Calculated properties

ReNi₂₃Si₈ (rhenium nickel silicide) (P4/mmm) was studied in DFT (r2SCAN), where its volume per atom equals 10.6 Å^3/atom. Within DFT (r2SCAN), intermetallic ZrFe₃ (011̄2) (R3̄m) is found to have a surface energy γ of 2.37 J/m2. Within DFT (r2SCAN), Tl₂InTi₁₅O₁₂Te₆ (P4/mmm) is found to have an enthalpy of formation of -2.03 eV atom⁻¹. Hf₃Pd₂CuInSn₂ (P3m1) was studied in DFT (r2SCAN), where its G equals 66 GPa and its Young's modulus equals 169 GPa. Within r2SCAN+rVV10, NaLiSb₂Se₄ (Imma) is found to have a volume per atom of 24.1 Å^3/atom. Within r2SCAN (on a learned potential's structures, which DFT didn't relax again where its forces were small, with any size correction from that potential's own relaxations), MgZn₅Ti₁₂O₃₀ (magnesium zinc titanium oxide) (Pm) (ion: O, by: vacancy, directions: 1) (remark: here with no correction for the supercell's size) is found to have a V_O hopping barrier E_mig for the easiest percolating pathway of 0.14 eV. LaZr₂N₄ (lanthanum zirconium nitride) (Pnma) was studied in DFT (r2SCAN), where its D_calc equals 6.54 g/cm3, its decomposition energy ΔEd (compound minus competing phases) equals 172 meV per atom, its E_coh per atom equals 6.45 eV atom⁻¹ and its DOS at EF equals 0.38 per eV per atom. Within r2SCAN+U, Fe7CrMo12O48 (P1) (remark: the magnetic order is undecided) is found to have a maximum magnetic moment on an individual atom of 4.03 μ_B, a μ_0M_s of 0.02 T and an energy gain of the FM state over the most stable alternative spin configuration of -8 meV per magnetic atom. CuMg₈Ni₁₅O₂₄ (copper magnesium nickel oxide) (Cm) was studied in r2SCAN+U, where its D_calc equals 5.73 g/cm3 and its decomposition energy ΔEd (compound minus competing phases) equals 14 meV per atom. Within DFT (r2SCAN), NaHfO(AsO₄) (C2/c) is found to have a D_calc of 5.53 g/cm3, a decomposition energy ΔEd (compound minus competing phases) of -2 meV per atom and an E_coh per atom of 5.54 eV atom⁻¹. TlHf9TaO21 (P-1) was studied in DFT (r2SCAN), where its G equals 72 GPa and its Young's modulus equals 186 GPa. Within hybrid DFT (HSE06), Ga₈Ti₇WO₂₈ (gallium titanium tungsten oxide) (P1) is found to have a volume per atom of 12.7 Å^3/atom.